## gaseous Zn(EtCp)2⁻, doublet, rearranged, anion of: bis(ethylcyclopentadienyl)zinc
ωB97X-D3(BJ) results
zero-point energy: 7.565 eV

## AlN, P_Al, charge -1, spin 1/2, about Cs symmetry, nucleus: P with 2 N at 1.77 Å, part of the defect and with the most spin
r2SCAN on HSE06 geometries results
remark: this charge is never the stable one; the isotropic part lacks core polarization
isotropic ³¹P hyperfine coupling a: 578 MHz
axial ³¹P hyperfine coupling b (A∥ = a + 2b): 220 MHz

## decomposition of adsorbed SiHCH₃ to adsorbed CH₃ and adsorbed SiH on Co/Si-terminated CoSi(100)
r2SCAN+rVV10//rev-vdW-DF2 results
remark: the same calculation in rev-vdW-DF2 missed its lab check; the slab's lower magnetic state isn't used
activation barrier from the adsorbed reactant: 1.11 eV

## InAs, Si_In, charge +1, no free-carrier scattering, 1e20 defects/cm³
r2SCAN + T-matrix and Boltzmann transport results
remark: this method missed its lab check on dopants that give free carriers; the defect's scattering is probably a little low; the host's gap nearly or wholly closes in this functional
lattice thermal conductivity at 300 K (with only the defect's force-constant change): 19.1 W/(m K)

## 4H-SiC (P63mc) with Te on 1.56% of the Si sites (7.6×10²⁰ cm⁻³), periodic array of neutral dopants, site beside 4 C (hexagonal), at the undoped r2SCAN lattice, site symmetry 3m, no spin-orbit coupling
LAK on r2SCAN geometries results
remark: not checked against measurements; another form is close in energy, and other methods may prefer it
calculated mean energy of the impurity band in the gap (above the valence band edge): 2.03 eV
calculated bottom of the impurity band in the gap (above the valence band edge): 1.78 eV
calculated top of the impurity band in the gap (above the valence band edge): 2.11 eV
filling of the impurity band in the gap: 100 %
share on Te of the impurity band in the gap: 33 %
share on Te's neighbors of the impurity band in the gap: 32 %

## clean Ru(0001), Mo atom (bonded to 5 C, and to 4 Ru of the surface) of intact adsorbed Mo(C6H6)2, coverage 0.99 per nm²
PBEsol ΔSCF on r2SCAN+rVV10 geometries results
remark: its lab check passed, but had no case like this; partly dissociated, with a bond stretched by over 18%; its calibration, in a metal, may not carry over; at best metastable, as a reacted form is lower; less sure for a transition metal in a compound
core-level Mo 3d5/2 binding energy (from the Fermi level, calibrated to one measured line): 227.80 eV

## a-InGaZnO (In:Ga:Zn = 2:1:3), O atom (bonded to 1 In and 3 Zn; 2.84 Å from the defect) at an O vacancy holding one H (charge -1; as H on metal; the missing O was bonded to 2 In and 1 Zn; nearest metals Zn at 1.8 Å, In at 2.1 Å, In at 2.3 Å, In at 3.3 Å and In at 3.4 Å)
r2SCAN results
remark: such values missed their lab check; a learned potential made the glass; metals trap two of the electrons, and in HSE06 such forms are almost never as stable as charge +1; includes a lasting rearrangement of the glass
quadrupole coupling C_Q of ¹⁷O: -2.03 MHz
field-gradient asymmetry η: 0.70

## a-InGaZnO (In:Ga:Zn = 1:3:6), Zn atom (neighbours O at 1.94, 1.97 and 2.04 Å; H at 1.69 Å; nearest metal Zn at 2.92 Å; 1.69 Å from the defect) at interstitial H (charge -1; as H on metal; nearest metals Zn at 1.7 Å, Zn at 1.7 Å, Ga at 2.6 Å, Zn at 2.7 Å and Ga at 3.0 Å)
LAK on r2SCAN geometries results
remark: such values missed their lab check; a learned potential made the glass; usually not the lowest form at this charge
quadrupole coupling C_Q of ⁶⁷Zn: -18.1 MHz
field-gradient asymmetry η: 0.41

## HfO₂ in space group Pca2₁ (No. 29), (011) film at -1% biaxial strain, single domain, axis 1 the long one and 3 along the polarization as counted from fluorite
r2SCAN+rVV10 results
remark: not checked against measurements
piezoelectric constant e33: -1.39 C/m²
piezoelectric constant e31: -1.22 C/m²
piezoelectric constant e32: -1.35 C/m²
piezoelectric constant e15: -0.12 C/m²
piezoelectric constant e24: 0.70 C/m²

## quartz (SiO₂) (P3₂21, no. 154), As_Si-Oᵢ complex, in its lowest form at each charge
HSE06 results
remark: not checked against measurements
change in formation energy at a hydrostatic volume change of -1.5% (charge +1, Fermi level at the valence band top): 33 meV
change in formation energy at a hydrostatic volume change of +1.5% (charge +1, Fermi level at the valence band top): -24 meV
change in formation energy at -2% biaxial strain in the (001) plane (charge +1, Fermi level at the valence band top): 15 meV
change in formation energy at +2% biaxial strain in the (001) plane (charge +1, Fermi level at the valence band top): 18 meV
change in formation energy at -1% strain under uniaxial stress along [100] in the most favourable orientation (charge +1, Fermi level at the valence band top): -1 meV
change in formation energy at +1% strain under uniaxial stress along [100] in the most favourable orientation (charge +1, Fermi level at the valence band top): -1 meV

## Al₃Ti (I4/mmm, no. 139), unsupported 0.79-nm-thick nanosheet with (101) faces, made, D022 structure, 9 atomic layers, both faces Al-terminated and cut 0.87 Å above the next Al layer, 300 K, current along [1-1-1]
RPBE on rescaled r2SCAN geometries results
remark: not checked against measurements
ballistic conductance per width: 3.82 G₀/nm
ballistic conductance per cross-sectional area: 0.372 ×10¹⁵ S/m²
ratio to the bulk's ballistic conductance per area: 0.740
ratio to the bulk's conductivity (at the same constant relaxation time): 0.527

## polar o-ZrO₂ with 3.12% of the cations replaced by Be and 1.56% of the O sites left vacant as compensation, (001) film at +2% biaxial strain, one quasi-random Zr31BeO63 cell
LDA results
remark: not checked against measurements
calculated band gap (counting any defect levels): 3.58 eV

## amorphous SiBCN with 8 at.% H (Si₂₈B₂₄N₅₄C₈H₁₀ model), reaction Si-C + H2 → Si-H + H-C of one molecule with one Si-C bond, at one 1.9 Å bond picked as typical, with the attacked Si bonded to 2 N and 2 C, and the leaving C to 2 B and 2 Si at angles of 95°, 115° and 130° to the bond, in the product
r2SCAN+rVV10 results
remark: the glass is a bond-switching model
distance from the attacked Si to the leaving C: 2.87 Å
distance from the attacked Si to the molecule's attacking H: 1.45 Å
distance from the molecule's attacking H to the transferred H: 3.30 Å
distance from the leaving C to the transferred H: 1.09 Å

## the gas-phase dissociative ionization e⁻ + RhH(CO)4 → Rh(CO)4 + H⁺ + 2 e⁻
B2GP-PLYP-D3(BJ)//ωB97X-D3(BJ) results
remark: not checked against measurements
thermochemical threshold energy at 0 K: 16.44 eV

## a-InGaZnO (In:Ga:Zn = 10:1:1), O atom (bonded to 4 In; 3.13 Å from the defect) at an O vacancy holding one H (charge +1; as H on metal; the missing O was bonded to 4 In; nearest metals In at 2.2 Å, In at 2.2 Å, In at 2.3 Å, In at 2.3 Å and In at 3.4 Å)
r2SCAN results
remark: such values missed their lab check; a learned potential made the glass
quadrupole coupling C_Q of ¹⁷O: -1.85 MHz
field-gradient asymmetry η: 0.23

## reactant complex of the gas-phase abstraction Ru(C6H6)(chd) + NH2 → Ru(cyclo[CH2CHCHCHCHCH])(C6H6) + NH3, doublet; chd: 1,3-cyclohexadiene
PBE0-D3(BJ)//ωB97X-D3(BJ) results
remark: not checked against measurements
enthalpy at 298 K relative to the separated reactants: -10.1 kJ/mol

## gaseous PCl2(OEt), name: dichloro(ethoxy)phosphine
ωB97M-V without VV10//ωB97X-D3(BJ) results
remark: not checked against measurements
mean static electronic polarizability: 12.5 Å³

## Al substituting for Ni at the metastable form of the coincidence interface of NiAl(110) with N-terminated wurtzite AlN(000-1), one antisite atom per 0.93 nm², matched at 8:11 surface cells, rotated by 12.4°, AlN strained by 3.7% and -2.7%
r2SCAN results
remark: not checked against measurements; an idealized interface, with no sites tried inside the AlN; the clean interface may be only metastable
segregation energy from a substitutional site in bulk NiAl (negative if bound) (most stable site): -2.62 eV

## a-InGaZnO (In:Ga:Zn = 2:1:1), O atom (bonded to 2 In, 1 Ga and 1 Zn at 1.89 to 2.35 Å), defect-free, quenched sample 6
LAK on r2SCAN geometries results
remark: such values missed their lab check; a learned potential made the glass
quadrupole coupling C_Q of ¹⁷O: -2.81 MHz

## H-covered Si(001)-2×1 with rebonded SB steps, reaction H* + H* → H2(g) (recombinative desorption) at the two atoms of the upper terrace's last dimer (Si-H and Si-H), 4.73 nm² cell
HSE06-D3(BJ)//r2SCAN+rVV10 with a ωB97M-V cluster correction results
remark: not checked against measurements; a bare dimer is flat rather than buckled in some state
reaction energy (to the adsorbed products, before desorption): 2.20 eV

## F occupying the oxygen site in underdense a-InGaZnO₄ (ρ = 5.24 g cm⁻³), at an O site originally bonded to Ga at 1.81 Å, Ga at 1.85 Å, Zn at 2.01 Å
DD-PBE0 results
remark: a learned potential made the glass; not checked against measurements; one site in one model; may include the glass's own relaxation; the ion has left its site, so it's more like an interstitial near a neutral vacancy
transition level below conduction band (+1/-1): -0.08 eV

## gallium zinc oxide (amorphous, 2 Ga per 1 Zn), O atom (bonded to 1 Ga and 2 Zn; 3.00 Å from the defect) at interstitial H (charge +1; as a hydroxyl; nearest metals Ga at 2.2 Å, Ga at 2.3 Å, Ga at 2.6 Å, Ga at 2.8 Å and Ga at 3.4 Å)
r2SCAN results
remark: such values missed their lab check; a learned potential made the glass
quadrupole coupling C_Q of ¹⁷O: 5.23 MHz
field-gradient asymmetry η: 0.51

## gaseous Mo(CO)5(PF3), name: pentacarbonyl(trifluorophosphine)molybdenum
binary-encounter-Bethe (BEB) theory on Hartree-Fock orbitals with an ωB97M-V threshold results
remark: not checked against measurements; its ionization threshold is unsure; Hartree-Fock's electronic state may differ from DFT's
electron-impact ionization rate coefficient (Maxwellian electrons, kT = 2 eV): 5.9e-16 m³/s
electron-impact ionization rate coefficient (Maxwellian electrons, kT = 3 eV): 3.8e-15 m³/s
electron-impact ionization rate coefficient (Maxwellian electrons, kT = 5 eV): 2.2e-14 m³/s
electron-impact ionization rate coefficient (Maxwellian electrons, kT = 10 eV): 1.2e-13 m³/s

## (0001) face of beta-Si₃N₄ bearing 6.0 NH₂ and 6.0 NH species per square nanometre, C atom (in C2H9N2Si; bonded to 3 H and N; one of 2 alike) of the adsorbed product of the step N-SiH(NMe2)2* + NH3 → N-SiH(NH2)(NMe2)* + HNMe2 (earlier: SiH(NMe2)3 binds at N-H and loses NMe2 as HNMe2), coverage 0.67 per nm²
r2SCAN ΔSCF on r2SCAN+rVV10 geometries results
remark: its lab check passed, but had no case like this; the product may have lower forms
core-level C 1s binding energy (from the vacuum level of the adsorbate-free surface, calibrated to one measured line): 289.98 eV